First-principles data

Crystal	Functional	Remark	Result
the gas-phase addition MoOCl4 + HCOOH → Mo(HCOO)(OH)Cl4	PW6B95-D3(BJ)//ωB97X-D3(BJ)	not checked against measurements; a species has a lower, rearranged form	298 K reaction enthalpy 76.9 kJ/mol
formation of Hf(N(CH3)2)3(SiH3) and SiH3N(CH3)2 from Hf(N(CH3)2)4 and Si2H6 in the gas phase	r²SCAN-D4//ωB97X-D3(BJ)	not checked against measurements	298 K reaction enthalpy 37.9 kJ/mol
gas-phase reaction IrO3 → IrO2 + O	CCSD(T)//PBE0-D3(BJ)	not checked against measurements; the program warned about an electronic state	ΔH_298K of reaction 411.8 kJ/mol
gas-phase ligand transfer Ti(N(CH3)2)4 + BCl3 -> Ti(N(CH3)2)3Cl + BCl2N(CH3)2	PBE0-D3(BJ)//ωB97X-D3(BJ)	not checked against measurements	298 K reaction enthalpy -174.0 kJ/mol
the gas-phase protolysis W(CH3)5F + HF → W(CH3)4F2 + CH4	r²SCAN-D4//ωB97X-D3(BJ)	the same calculation in ωB97M-V missed its lab check on transition metals' reaction enthalpies	298 K reaction enthalpy -168.5 kJ/mol
bimolecular gas-phase exchange RuF5 + SiH2I2 → RuF4I + SiH2FI	PBE0-D3(BJ)//ωB97X-D3(BJ)	not checked against measurements	298 K reaction enthalpy -162.8 kJ/mol
homogeneous gas-phase protolytic reaction between AlCl2F and HF producing AlClF2 and HCl	CCSD(T)//ωB97X-D3(BJ)	-	298 K reaction enthalpy -26.7 kJ/mol
the gas-phase protolysis BCl(NH2)2 + NH3 → B(NH2)3 + HCl	r²SCAN-D4//ωB97X-D3(BJ)	-	298 K reaction enthalpy 18.9 kJ/mol